Computed values

crystal; space group; system; functional; remark; result
orthorhombic Nb5Mn; Cmmm; -; PET-OMat-S (machine-learned potential); -; atomic volume 17.1 Å³/atom
triclinic C9H7P3; P-1; -; DD-RSH-CAM; -; calculated E_g (direct) 2.747 eV
orthorhombic Fe3Ir2PdNi6; Pmm2; -; SevenNet-l3i5 (machine-learned potential); -; atomic volume 12.2 Å³/atom
orthorhombic Ga4Al3P3As4; Imm2; -; r²SCAN; -; hole eff. mass (directional harmonic avg.) 0.259 m_e
tetragonal Cd4MnS4Se; I-4; ferromagnetic; N12; -; CBM effective mass 0.12 m_e
trigonal B6PBi3Sb2; P3m1; -; GGA-PBEsol; -; "G_Hill 74.32 GPa; isotropic Young's modulus in the Voigt–Reuss–Hill (VRH) scheme 177.8 GPa; C11 201.0 GPa; C12 51.91 GPa; C13 35.10 GPa; C33 232.0 GPa"
monoclinic ordered RbTe0.75Se0.25; Pm; -; HSE; -; "a 5.963 Å; unit-cell parameter b 4.823 Å; c lattice constant 11.05 Å; density 4.198 g/cc; average distance from each atom to its closest neighbor 3.163 Å; lattice angle β of the conventional cell 90.87 °"
orthorhombic AgCoNi2; Imm2; -; PET-OMat-S (machine-learned potential); -; formation energy per atom 0.29 eV atom⁻¹
L12 FePd3; -; P = 2.5 GPa; r²SCAN; doubtful; mean Fermi velocity ⟨v_F⟩ 3.770 10⁵ m/s
rhombohedral CsBiCl6; R-3m; -; HSE; -; calculated energy gap 1.88 eV
hexagonal Ni3Fe; P63/mmc; -; PET-OMat-S (machine-learned potential); -; "G_Hill 89.94 GPa; isotropic Young's modulus in the Voigt–Reuss–Hill (VRH) scheme 230.8 GPa; ΔE relative to Pm-3m 7.26 meV per atom; polycrystalline Poisson's ratio ν (Hill average) 0.283; longitudinal wave velocity of the polycrystalline aggregate 5.827 km/s; polycrystalline shear wave velocity 3.206 km/s"
tetragonal YPd5Al4; P4/mmm; uniaxial strain ε = -1.5% along [100]; HISS; -; atomic volume 15.4 Å³/atom
rhombohedral GeAs2Te4; R-3m; uniaxial strain ε = +1% along [11-20]; rev-vdW-DF2; -; atomic volume 27.9 Å³/atom
monoclinic Pd7Sn3; C2/m; -; PET-OMat-S (machine-learned potential); -; "G_Hill 34.41 GPa; isotropic Young's modulus in the Voigt–Reuss–Hill (VRH) scheme 94.97 GPa; polycrystalline Poisson's ratio ν (Hill average) 0.380; longitudinal wave velocity of the polycrystalline aggregate 4.059 km/s; polycrystalline shear wave velocity 1.786 km/s; Debye temperature from elastic constants 233.7 K"
tetragonal CaCuAsF; P4/nmm; under uniaxial strain of +1% in the [100] direction, other dimensions fixed; GGA-PBEsol; -; "density of states within about 0.2 eV of the Fermi energy 0.411 states/eV per atom; strain energy E_s 0.727 meV per atom; σ (uniaxial, tension positive) 1.034 GPa"
Na2Li2TaO4; C2/m; -; PET-OMat-S (machine-learned potential); -; bulk modulus K 62 GPa
TiCoCuNi; F-43m; on the lattice of TiCoCuAl; PBEsol+DMFT; -; "maximum long-time d-shell magnetic moment in the paramagnetic phase 0.621 μB; largest instantaneous d-electron local moment 1.633 μB; quasiparticle mass enhancement 1/Z 1.806"
orthorhombic Co3Pt2PdNi2; Pmmm; uniaxial strain ε = +1.2% along [001]; LDA; -; calculated energy gap 0.00 eV
hexagonal NaSrSb; P63/mmc; -; GGA-PBEsol; -; "G_Hill 12.05 GPa; isotropic Young's modulus in the Voigt–Reuss–Hill (VRH) scheme 31.92 GPa; C11 47.68 GPa; C12 37.06 GPa; C13 9.27 GPa; C33 66.38 GPa"
orthorhombic RaAg2SiSe4; I222; -; GGA-PBEsol; -; atomic volume 26.2 Å³/atom
trigonal ordered W0.75Mo0.25Mn2; P3m1; -; r²SCAN; doubtful: two programs disagree under PBEsol; "optical reflectivity at a wavelength of 589 nm 64.98 %; k at 589 nm 4.274; k at 193 nm 2.719"
RhCu3; I4/mmm; +1.2% shear strain between [100] and [001]; SevenNet-0 (machine-learned potential); -; "strain energy E_s 0.477 meV per atom; stress in shear 1.011 GPa"
Sr2SnZr3O9; P4/mmm; -; MACE-MPA-0 (machine-learned potential); -; formation energy per atom -3.04 eV atom⁻¹
cubic AuAgSn4; Fd-3m; -; PET-OMat-S (machine-learned potential); -; "G_Hill 4.44 GPa; isotropic Young's modulus in the Voigt–Reuss–Hill (VRH) scheme 12.98 GPa; highest Γ-point phonon frequency of the simulation cell 126.4 cm^-1; energy difference ΔE with respect to the P4/mmm ordered configuration 0.148 meV per atom; polycrystalline Poisson's ratio ν (Hill average) 0.460; longitudinal wave velocity of the polycrystalline aggregate 2.692 km/s"